rev-vdW-DF2//r²SCAN+rVV10 run on SiCl4 adsorbed on α-quartz SiO2(10-10) with 7.6 vicinal silanols per nm², intact molecule, surface coverage 0.76 nm^-2 (remark: the same calculation in r2SCAN+rVV10 missed its lab check) finished: electronic adsorption energy ΔE_ads, exothermic negative = -0.31 eV